{"formula": "luberoite (Pt5Se4)", "case": "at the r2SCAN equilibrium geometry, lattice constants ordered b < a < c", "xc": "r2SCAN + spin-orbit coupling + Boltzmann transport with a constant mean free path", "remark": "not checked against measurements", "[ρ(B) − ρ(0)]/ρ(0) (orbital, B ⊥ J, mean of three axes, Bλ = 100 T nm) [%]": 3.2, "[ρ(B) − ρ(0)]/ρ(0) (orbital, B ⊥ J, mean of three axes, Bλ = 1000 T nm) [%]": 88, "orbital LMR at B × MFP = 100 T nm (mean of three axes) [%]": 2.0, "orbital LMR at B × MFP = 1000 T nm (mean of three axes) [%]": 44}
{"formula": "CaGaN", "sg": "P4/nmm", "case": "r2SCAN structure", "xc": "HSE06 + Boltzmann transport with a constant mean free path", "remark": "not checked against measurements", "[ρ(B) − ρ(0)]/ρ(0) (orbital, B ⊥ J, mean of three axes, Bλ = 100 T nm) [%]": 0.45, "[ρ(B) − ρ(0)]/ρ(0) (orbital, B ⊥ J, mean of three axes, Bλ = 1000 T nm) [%]": 24, "orbital LMR at B × MFP = 100 T nm (mean of three axes) [%]": 0.12, "orbital LMR at B × MFP = 1000 T nm (mean of three axes) [%]": 3.1}
{"formula": "MgAg2In", "sg": "Fm-3m, No. 225", "case": "r2SCAN lattice parameters and atomic positions", "xc": "r2SCAN + Boltzmann transport with a constant mean free path", "remark": "not checked against measurements; the lattice has imaginary phonons at 295 K in one or more functionals", "[ρ(B) − ρ(0)]/ρ(0) (orbital, B ⊥ J, mean of three axes, Bλ = 100 T nm) [%]": 1.2, "[ρ(B) − ρ(0)]/ρ(0) (orbital, B ⊥ J, mean of three axes, Bλ = 1000 T nm) [%]": 26, "orbital LMR at B × MFP = 100 T nm (mean of three axes) [%]": 0.58, "orbital LMR at B × MFP = 1000 T nm (mean of three axes) [%]": 17}
{"formula": "rock-salt YBi", "sg": "Fm-3m", "case": "r2SCAN structure", "xc": "r2SCAN + spin-orbit coupling + Boltzmann transport with a constant mean free path", "remark": "not checked against measurements; without dispersion, so weakly bound layers or chains may lie too far apart", "[ρ(B) − ρ(0)]/ρ(0) (orbital, B ⊥ J, mean of three axes, Bλ = 100 T nm) [%]": 1.2, "[ρ(B) − ρ(0)]/ρ(0) (orbital, B ⊥ J, mean of three axes, Bλ = 1000 T nm) [%]": 72, "orbital LMR at B × MFP = 100 T nm (mean of three axes) [%]": 0.070, "orbital LMR at B × MFP = 1000 T nm (mean of three axes) [%]": 1.8}